Calculated properties

Formula & Space group & System & Method & Result \\
\hline
B2 HfRu & Pm-3m, no. 221 & (110) slab, 9.2 Å film & GGA-PBE & mean distance to the nearest neighbour 2.732 Å; distance between the film's outermost nuclei 6.855 Å; shortest distance between two atoms 2.671 Å \\
C3Hf2Ta & I4/mmm, no. 139 & (001) slab, 20.6 Å film & GGA-PBE & mean distance to the nearest neighbour 2.239 Å; distance between the film's outermost nuclei 18.25 Å; shortest distance between two atoms 2.181 Å \\
silicon(IV) oxide & Pna2_1, no. 33 & (010) slab, 7.0 Å film & GGA-PBEsol & mean distance to the nearest neighbour 1.583 Å; distance between the film's outermost nuclei 5.870 Å; shortest distance between two atoms 1.520 Å \\
PtSeTe & P3m1 & sheet, 1 layer & PBE+D3(BJ) & mean distance to the nearest neighbour 2.608 Å; height between the outermost atoms 12.76 Å; lattice constant a 3.907 Å \\